Computed values

Formula, Case, Theory, Remark, Result
"short-circuited Al/KNbO3/Al heterostructure (tetragonal P4mm film, all layers (001)-oriented)", "16 cation planes thick, ending in NbO2 below and KO above, fcc Al strained to fit the film, abrupt single-domain model, polarized toward the top interface", r2SCAN+rVV10, "the same calculation in HSE06 missed its lab check; an electrode reconstructed; sensitive to the k-mesh; carriers spilled into the film in r2SCAN+rVV10, so barriers and fields reflect a pinned band edge, not the interface", Φ_n (P pointing away from the interface) -0.42 eV; Φ_n (P pointing toward the interface) -0.34 eV; hole barrier height for polarization directed away from the interface 2.39 eV; depth of the valence-band maximum below the electrode Fermi level (P toward the interface) 2.31 eV
In on S's site in free-standing monolayer 2H-WS2, -, r2SCAN+rVV10 with spin–orbit coupling, such values missed their lab check, ε(+/0) − E_v 0.41 eV; E_c − ε(+/0) 1.30 eV; (+1/0) transition level referenced to vacuum -5.31 eV; ε(0/−) − E_v 1.50 eV; E_c − ε(0/−) 0.21 eV; (0/-1) transition level referenced to vacuum -4.22 eV